First-principles data

With r²SCAN+SOC, we obtain for the (110) face of ScInN₂ in P4/mmm (4.6 Å thick film) an ionization potential of 3.93 eV.
Calculations on the (010) face of InGaAl₂P₄ in Cm (3.9 Å thick film) with DFT (PBE) yield an ionization potential of 5.77 eV.
Calculations on the (001) face of monoclinic disilver carbonate (14.8 Å thick film) with DFT-LDA yield an electron affinity of 5.60 eV.
Calculations on EuSnN₂ in P3m1 with DFT (PBE) yield a net magnetic moment of 1.65 μB per atom.
With optB88-vdW, we obtain for a neutral Sr vacancy defect in SrPt₂ in Fd3̄m (24-atom supercell) a density of states within about 0.4 eV of the Fermi level of 0.491 states/eV per atom.
With DFT (PBEsol), we obtain for Zn5Ga in P-6m2 a lattice constant a of 2.679 Å and a lattice constant c of 14.21 Å.
Calculations on a two-dimensional crystal of 1T-chromium ditelluride in P3̄m1 (2-layer stack) with DFT (PBE) yield a net magnetic moment of 0.83 μB per atom.
Calculations on the (11-20) surface of NiFe in P-6m2 (6.2 Å film) with DFT (PBEsol) yield a mean distance to the nearest neighbour of 2.408 Å, a distance between the film's outermost nuclei of 4.899 Å and a shortest distance between two atoms of 2.395 Å.
With DFT (PBEsol), we obtain for the (100) surface of RuCuAl4 in I422 (11.9 Å film) a surface energy of 1.83 J/m².
With DFT (PBEsol), we obtain for a neutral Fe vacancy (next to 2 Fe and 10 Mn) in Mn5Fe3 in I4/mmm (32-atom cell) (remark: doubtful) a mean outward shift of the defect site's first shell of neighbours of -0.030 Å and a largest shift of a host atom of 0.055 Å.
With DFT (PBE), we obtain for the (100) face of lutetium nickel borocarbide in I4/mmm (6.9 Å thick film) (remark: doubtful: it includes the strain energy of another functional's geometry) a surface energy of 2.29 J/m².
With DFT-LDA, we obtain for the (110) face of gallium monophosphide (3.9 Å thick film) an electron affinity of 4.00 eV. Experimentally, it has an electron affinity of 3.45 eV (single crystal, (110) face, cleaved surface, approximate preliminary value, photoemission).
With PW91, we obtain for In substituting for Al (11-fold site) in Pt2Al3 in P-3m1 (1 in 18) (remark: doubtful: it includes the strain energy of another functional's geometry) a substitution energy of 1.17 eV.
Calculations on the (010) face of VCo₂NiSi₂ in P2₁/m (3.5 Å thick film) with DFT (PBEsol) yield a calculated band gap of 0.00 eV.
With DFT (PBEsol), we obtain for the (10-10) surface of NiAs-type NiTe in P63/mmc (13.8 Å film) a work function of 4.66 eV.
With HSE06 hybrid DFT, we obtain for a (001) film of CsCl (about 14 Å thick) an electron affinity of 0.90 eV.